Computed values

We ran DFT-r2SCAN on Ti6PdGe [No. 200] and found that its interband ε2 at 0.5 eV is 96, its interband ε2 at 0.75 eV is 67, its interband ε2 at 1 eV is 56, its interband ε2 at 1.25 eV is 58, its interband ε2 at 1.5 eV is 46 and its interband ε2 at 2 eV is 16. When PdAgAuBi [No. 216] is calculated with DFT-r2SCAN, the interband ε2 at 3 eV is 15 and the interband ε2 at 5 eV is 5.3. When La4ZnGa2 [R-3m] is calculated with DFT-r2SCAN, the interband ε2 at 3 eV is 12 and the interband ε2 at 5 eV is 5.2. We ran r2SCAN+rVV10 on BaPdZrSe3 [P21/m] and found that its interband ε2 at 3 eV is 7.4 and its interband ε2 at 5 eV is 8.6. We ran DFT-r2SCAN on Pd4CuTe [Cmcm] and found that its interband ε2 at 3 eV is 11 and its interband ε2 at 5 eV is 6.3. We ran DFT-r2SCAN on Mg6InSn [No. 123] and found that its interband ε2 at 3 eV is 9.5 and its interband ε2 at 5 eV is 1.5. We ran DFT-r2SCAN on Sr2PdO4 [I4/mmm] and found that its interband ε2 at 3 eV is 2.3 and its interband ε2 at 5 eV is 5.1. We ran DFT-r2SCAN on TiRh2Cu [No. 59] and found that its interband ε2 at 0.5 eV is 64, its interband ε2 at 0.75 eV is 45, its interband ε2 at 1 eV is 36, its interband ε2 at 1.25 eV is 33, its interband ε2 at 1.5 eV is 37 and its interband ε2 at 2 eV is 24.